Computed values

Compound & Space group & System & Method & Remark & Indium-115 isotropic HFC constant [MHz] & Axial hyperfine parameter b for indium-115 (with A∥ = a + 2b) [MHz] \\
\hline
bixbyite In$_2$O$_3$ & - & complex of indium-site magnesium and indium-site tin (Mg$_{In}$–Sn$_{In}$), charge +1, spin 1/2, on the In site with 6 O at a mean 2.18 Å and the In site with 6 O at a mean 2.19 Å, about C1 symmetry, nucleus: In with 6 O at 2.13 to 2.27 Å, 4.64 Å from the atom with the most spin & DD-PBE0 on HSE06 geometries & the isotropic part lacks core polarization & -69.2 & 3.58 \\
zinc-blende InP & F-43m & complex of phosphorus-site sulfur and a vacancy on the phosphorus sublattice (S$_{P}$–V$_{P}$), charge +1, spin 1/2, about C1 symmetry, nucleus: In with 3 P at 2.56 to 2.62 Å and 1 In at 3.23 Å, 4.08 Å from the atom with the most spin & PBEsol on HSE06 geometries & this charge is never the stable one; the isotropic part lacks core polarization & 854 & 30.1 \\